Ag-Sn compound Ag₅Sn [No. 65], (100) slab, 6.3 Å film by r2SCAN -> specific surface energy 0.9 J/m2